## ordered GaAs₀.₅Sb₀.₅ [No. 46]
PBE results
formation energy: -0.22 eV per atom

## Na6NP [P-6m2]
PBEsol results
formation energy: 0.02 eV per atom